First-principles data

1. InCu₂Mg in P4/mmm, no. 123: r2SCAN+SOC mean atomic volume 15.8 A^3/atom
2. MgSrBaP₂ in Cmc2₁, no. 36: PBEsol (remark: without LO-TO splitting) highest phonon wavenumber at q = 0 (without LO–TO splitting) 312 cm⁻¹